Simulation summary

α-cristobalite SiO₂(101) with a single-silanol density of 4.9 nm⁻², band of the Si-O stretch of O bonded to Ge and Si (mixed with the Ge-O stretch of O bonded to Ge and Si; one mode per cell) at the reacting site after the step Ge-O-H* + Hf(NMe2)4 → Ge-O-Hf(NMe2)3* + HNMe2 (earlier: GeCl4 binds at O-H and loses Cl as HCl, then H2O replaces the grafted group's Cl with OH, releasing HCl (three times)), cell area 1.6 nm²; PBEsol (remark: the product may have lower forms); average length of the stretching bonds 1.609 Å